Ca5Sr4Ba4 (100) surface (space group I4/m), film 14.8 angstroms in thickness / r2SCAN / density of electronic states g(E) within roughly 0.2 eV on either side of the Fermi level: 1.360 states/eV per atom
beta-CrRbCl3 (110) surface, film 12.0 angstroms in thickness / PET-OMat-S (machine-learned potential) (remark: not the ground state) / surface formation energy: 0.0 J m⁻²